Computed values

Ca₃STe₂ (P6₃/mmc, No. 194) / hybrid DFT (HSE06) / E_f -1.91 eV/atom